| formula | space group | case | functional | remark | result |
|---|---|---|---|---|---|
| monoclinic In₂Li₂SiSe₆ | #9 | missing Li atom, site 4a at 0 0.1 0 | r2SCAN+rVV10 with HSE06 band edges | further charges may be stable | zero-phonon line for electron capture in charge state 0 1.85 eV; Franck–Condon relaxation energy on electron trapping by the 0 charge state 0.82 eV; average phonon energy ⟨ħω⟩ for electron trapping at a defect of charge 0 19 meV; HR factor S, lower limit (e⁻ capture, charge state 0) 43.5; classical energy barrier to non-radiative electron capture by the defect in charge state 0 0.32 eV; emission maximum assuming radiative electron capture by a center of charge 0 1.02 eV |
| tetragonal TiCu₂Rb₂S₄ | #132 | Ba replacing Rb | r2SCAN with HSE06 band edges | further charges may be stable | ZPL energy for hole capture by the 0 charge state 2.02 eV; E_rel (h⁺ capture at q = 0) 0.18 eV; luminescence band maximum for radiative capture of a hole by the defect with charge 0 1.84 eV; 300 K emission peak width (FWHM) for capture of a VBM hole by the 0 charge state 0.23 eV |
| monoclinic ordered CuGaTe₁.₅S₀.₅ | #5 | Ga-on-Cu antisite defect | r2SCAN+rVV10 with HSE06 band edges | further charges may be stable | ZPL energy for hole capture by the 0 charge state 0.80 eV; E_rel (h⁺ capture at q = 0) 0.45 eV |
| orthorhombic LaYO3 | Pnma | Cl on O's site, site 8d at 0.19 0.57 0.69 | HSE06 hybrid DFT | further charges may be stable | ZPL energy for hole capture by the 0 charge state 5.19 eV; E_rel (h⁺ capture at q = 0) 1.30 eV; average phonon energy ⟨ħω⟩ for hole trapping at a defect of charge 0 45 meV; lower bound on the Huang–Rhys factor S for hole capture in charge state 0 29.2; ΔE_b (classical, nonradiative hole capture, q = 0) 2.91 eV; luminescence band maximum for radiative capture of a hole by the defect with charge 0 3.89 eV |